DFT results

1. gaseous CrO2(NMe2)2, name: bis(dimethylamido)dioxochromium: ωB97M-V//ωB97X-D3(BJ) (remark: spin-contaminated) change in the cation's energy on relaxing from the neutral's geometry -0.31 eV
2. gaseous SeMe(OSiMe3), name: methyl(trimethylsiloxo)selenium: ωB97M-V//ωB97X-D3(BJ) change in the cation's energy on relaxing from the neutral's geometry -0.52 eV
3. gaseous ScCl2(NHtBu), name: (tert-butylamido)dichloroscandium: ωB97M-V//ωB97X-D3(BJ) change in the cation's energy on relaxing from the neutral's geometry (the cation is rearranged) -0.84 eV, change in the anion's energy on relaxing from the neutral's geometry -0.24 eV
4. gaseous GaMe3(thf), name: trimethyl(tetrahydrofuran)gallium: ωB97M-V//ωB97X-D3(BJ) change in the cation's energy on relaxing from the neutral's geometry -1.13 eV
5. gaseous PMe2(NEtMe), name: (ethylmethylamino)dimethylphosphine: ωB97M-V//ωB97X-D3(BJ) change in the cation's energy on relaxing from the neutral's geometry -1.04 eV